According to B3LYP-D4/C-PCM with 12 explicit outer waters, aqueous [Hf(C2H5O2)(OH)(H2O)6]²⁺ (dodecahedral, singlet, ligand bound by 1 alcohol O, protonated at alcohol O; ligand, in any protonation state: ethylene glycol) has a mean Hf–O bond length to the ligand's alcohol group of 2.047 Å, a mean Hf–OH bond distance of 2.065 Å, an average Hf–OH₂ bond length of 2.310 Å, a count of donated hydrogen bonds to outer-sphere water of 10 and a number of solute–outer water hydrogen bonds with the solute as acceptor of 3.